First-principles data

Li7TaO6 in R3, +1.2% biaxial strain in the (0001) plane | PBEsol | volume per atom 9.3 Å³/atom
HfTiSe2Te2 in P2/m, -2% uniaxial strain along [010] | rVV10 | volume per atom 26.9 Å³/atom
Zr3Nb3Ir2 in #155 | PBEsol | volume per atom 17.8 Å³/atom
Mo2WB2 in #127 | PBEsol | volume per atom 11.3 Å³/atom